Within RPBE ΔSCF on r2SCAN+rVV10 geometries, a surface Ru atom (bonded to 9 Ru, and to Cl of the adsorbate; 1.2 Å below the adsorbate-free surface's top heavy atom) beside intact adsorbed SiH3Cl on Ru(0001) with a quarter monolayer of atomic oxygen adsorbed at hcp hollows in a (2×2) arrangement (coverage 0.99 × 10¹⁴ cm⁻²) (remark: its lab check passed, but had no case like this; at best metastable, as a reacted form is lower) is found to have a core-level Ru 3d5/2 binding energy (from the Fermi level, calibrated to one measured line) of 279.62 eV and a core-level Ru 3d5/2 binding-energy shift (relative to the substrate's own line) of -0.37 eV.